Calculated properties

With DD-RSH-CAM, we obtain for As on Al's site in GaAlSb2 (P-4m2) (an ordered alloy) a lowest stable charge state of 0.00 e. Calculations on Re on Zr's site in ZrSiO4 (I41/amd) with DD-RSH-CAM (remark: the carriers may be the host's own; a charge may not be stable) yield a lowest stable charge state of -3 e. Calculations on substitutional rhenium on the magnesium site (ReMg) in ordered Mg₀.₁₂₅Zn₀.₈₇₅Se (F4̄3m) (ordered alloy) with HSE06 hybrid DFT yield a lowest stable charge state of 0.00 e. Calculations on substitutional erbium on the bismuth site (ErBi) in Aurivillius-phase SrBi₂Ta₂O₉ (Cmc2₁) with r2SCAN with HSE06 band edges yield a lowest stable charge state of 0.00 e. Calculations on substitutional rhenium on the hafnium site (ReHf) in m-HfO₂ with DD-RSH-CAM yield a lowest stable charge state of -5 e. With DD-RSH-CAM, we obtain for substitutional phosphorus on the aluminum site (PAl) in ordered In₀.₂₅Al₀.₇₅As (P4̄3m) (ordered alloy) (remark: a charge may not be stable) a lowest stable charge state of -2 e. Calculations on substitutional nickel on the hafnium site (NiHf) in hafnon (HfSiO₄) with HSE06 hybrid DFT (remark: this method missed its lab check) yield a lowest stable charge state of -3 e. Calculations on a silver interstitial (Agᵢ) in cubic BN with r2SCAN with HSE06 band edges (remark: a lower state may be missing; the guest may have taken a host atom's site; a further charge may be stable) yield a lowest stable charge state of -1 e. With HSE06 hybrid DFT, we obtain for a titanium interstitial (Tiᵢ) in ordered Mg₀.₂₅Zn₀.₇₅Se (P4̄3m) (ordered alloy) (remark: a lower state may be missing; a further charge may be stable; this method missed its lab check) a lowest stable charge state of 0.00 e.